InGaSb2 (Cm), (010) surface, 11.4 Å film; r²SCAN+D3(BJ)-ATM; E_vac − E_F 4.32 eV